DFT results

* ferroelectric orthorhombic hafnium oxide, N on the O site complexed with H at an interstitial site, charge 0, at a 3-fold site of O, C1 symmetry, local vibrational mode: the highest of 3, mainly a stretch of N-H: DFT (r2SCAN) harmonic vibrational frequency 3431 1/cm, ω_harm (defect H → D) 2500 1/cm, harmonic wavenumber after ¹⁴N → ¹⁵N isotopic substitution at the defect N atom 3424 1/cm
* wurtzite gallium nitride, Mn on the Ga site, charge 0, spin 2, about C3v symmetry, nucleus: Mn with 4 N at 1.91 to 2.01 Å, part of the defect and with the most spin: hybrid DFT (HSE06) N↑ − N↓ in the atom's Voronoi cell 3.811 electrons, N_s↑ − N_s↓ in the atom's PAW sphere 0.024 electrons, p contribution to the site's PAW-sphere spin magnetisation 0.051 electrons, d-orbital spin population in the atom's PAW sphere 3.646 electrons
* uncovered (111) face of CoSi₂ with a terminal silicon–cobalt–silicon trilayer, C atom (in C8H21N2Si; bonded to 3 H and C; one of 4 alike) of reacted SiH2(NEt2)2 (split into C8H21N2Si (on Co and Si) and H (on Co)), coverage = 0.91/nm2: PBEsol ΔSCF on r2SCAN+rVV10 geometries (remark: not checked against measurements; other products may be lower; the hole is probably overscreened in this small cell) core-level C 1s binding-energy shift (relative to C bonded to 3 H and C in gaseous SiH2(NEt2)2, after adding the adsorbate-free surface's work function) 0.15 eV
* W(C₂H₄)₂(CO)₄ in the solid state, molecular crystal, space group Aea2, 2 formula units per primitive cell: rev-vdW-DF2 mean bond length ⟨d(W–C)⟩ 2.186 Å, smallest intermolecular C–H separation 2.64 Å, smallest intermolecular O–H separation 2.48 Å, intermolecular d_min(H···H) 2.18 Å, smallest intermolecular W–O separation 4.35 Å
* the gas-phase ion-pair formation e⁻ + AlMe2(tBu) → AlMe2⁻ + tBu⁺ + e⁻: r2SCAN-D4//ωB97X-D3(BJ) (remark: not checked against measurements) reaction threshold energy from thermochemistry at 0 K 8.66 eV
* amorphous InZnO_x (In/Zn = 1/5), O atom (bonded to 1 In and 3 Zn; 2.33 Å from the defect) at interstitial H (charge -1; as H on metal; nearest metals Zn at 1.6 Å, Zn at 1.7 Å, Zn at 2.7 Å, Zn at 2.8 Å and In at 2.8 Å): DFT (r2SCAN) (remark: such values missed their lab check; a learned potential made the glass; usually not the lowest form at this charge) oxygen-17 quadrupolar coupling C_Q -2.67 MHz, η_Q 0.59
* amorphous Si₃N₄ film surface with NH₂ and NH site densities of 4.3 and 4.3 nm⁻², respectively, trimethoxy(phenyl)silane adsorbed, in-plane cell area 1.16 nm²: transition-state theory on optB88-vdW//r2SCAN+rVV10 (remark: not checked against measurements; one patch of a glass that a learned potential made; the reference surface relaxed to a lower form; the slab has a lower form) activation energy of non-dissociative desorption at 250 °C (Arrhenius) 1.08 eV, decadic logarithm of the molecular desorption rate constant in s⁻¹ at 150 °C 5.6, decadic logarithm of the molecular desorption rate constant in s⁻¹ at 250 °C 8.1, decadic logarithm of the molecular desorption rate constant in s⁻¹ at 350 °C 9.8, decadic logarithm of the molecular desorption rate constant in s⁻¹ at 450 °C 10.9
* hydroxylated anatase TiO2(001), with 4.7 terminal OH per nm², surface O atom (bonded to Ti, and to Ti of the adsorbate; accepting an H bond from O; level with the adsorbate-free surface's top heavy atom) beside the adsorbed product of the step O-H* + Ti(NMe2)4 → O-Ti(NMe2)3* + HNMe2, coverage 0.78 per nm²: HSE06 ΔSCF on r2SCAN+rVV10 geometries (remark: its lab check passed, but had no case like this; the real surface's full reconstruction is left out; the product may have lower forms) binding energy E_b of the oxygen 1s level with respect to the vacuum level of the surface without adsorbates (calibrated to one measured line) 535.64 eV, ΔE_B(O 1s) relative to the substrate line -0.11 eV
* Ga-site-doped GaAs (F-43m) with 8.1×10²⁰ Mg atoms per cm³ (3.7% of that sublattice), neutral dopants arranged periodically, fixed undoped r2SCAN cell, without spin-orbit interaction: DFT (r2SCAN) (remark: not checked against measurements) band velocity renormalization v/v_undoped at the Fermi surface (corrected for Brillouin-zone folding) 0.94, unfolded spectral weight at the Fermi level 93 %, Mg character of the band at the Fermi surface 0.8 %, fraction of the band on the replaced host atom prior to doping, at the Fermi surface 1.0 %
* MoOCl₃ adsorbed on the Mo/N-terminated (001) surface of β-Mo₂N: detailed balance with unit sticking on rev-vdW-DF2 (remark: this method missed its lab check on binding energies) log10 of the desorption rate constant in s⁻¹ at 200 °C -39.4, log10 of the desorption rate constant in s⁻¹ at 300 °C -29.1, log10 of the desorption rate constant in s⁻¹ at 400 °C -21.8
* amorphous carbon hydrogenated to 36 at.% H (model composition C₉₆H₅₄), reaction C=C + HF → C(F)-CH of one molecule with one C=C bond, at one 1.35 Å bond picked for a low transition state, with the attacked C bonded to 3 C, and the double bond's other C to 3 C at angles of 109° and 115° to the bond: transition-state theory on r2SCAN+rVV10 (remark: not checked against measurements; the glass is a bond-switching model; no tunnelling or back reaction) log₁₀ A (pre-exponential factor A in s⁻¹, with zero-point correction, 900 °C) 12.4
* non-crystalline InGaZnO₄, In atom (bonded to 6 O; 3.04 Å from the defect) at interstitial H (charge +1; as a hydroxyl; nearest metals Zn at 2.3 Å, Ga at 2.4 Å, Zn at 2.8 Å, In at 3.0 Å and Ga at 3.1 Å): DFT (r2SCAN) (remark: not checked against measurements; a learned potential made the glass; the structure isn't a minimum in HSE06; includes a lasting rearrangement of the glass; without the cell's charged background, about 0.2 eV higher per unit of positive charge; with the core hole its sign may differ) In 1s BE shift (initial state only) vs. mean In BE of the defect-free film -0.30 eV, initial-state chemical shift of the In 1s XPS binding energy from the same atom's defect-free value 0.09 eV